We ran r2SCAN+rVV10 on Ca8MgCd3As4Te6 in P-3m1 and found that its mass per unit volume is 4.70 g/cc, its energy above the convex hull of competing phases is 2 meV atom⁻¹ and its cohesive energy per atom is 3.74 eV atom⁻¹. When Ag16Cd7Mn2Sn7Te24S6I2 in Cm, No. 8 is calculated with r2SCAN+rVV10 (remark: the magnetic order is undecided), the magnetic moment per atom is 0.0 Bohr magnetons per atom. We ran DFT (r2SCAN) on the (1 1 0) surface of stishovite (SiO2) and found that its E_surf is 1.4 J/m^2. Experiment gives SiO2 (amorphous) a mean surface energy of 0.259 J/m² (296 K, surface enthalpy, dried precipitated silica gel, heat of solution calorimetry). We ran DFT (r2SCAN) on TaAgAl in P2/m, No. 10 and found that its formation energy is -0.1 eV atom⁻¹.